Rh5Cr (P4/mmm) was studied in r2SCAN meta-GGA, where its density of states within about 0.4 eV of the Fermi level equals 1.161 states/eV per atom.
Ga2SeS (P63mc) was studied in DFT-LDA (remark: doubtful: it includes the strain energy of another functional's geometry), where its formation energy equals -0.63 eV per atom.